r²SCAN+SOC predicts that hexagonal Sn$_{3}$PtRu$_{2}$Mg$_{3}$(10-10) surface (space group No. 189) (film thickness 12.9 Å) (remark: doubtful: it includes the strain energy of another functional's geometry) has a surface energy per unit area of 1.16 J m-2.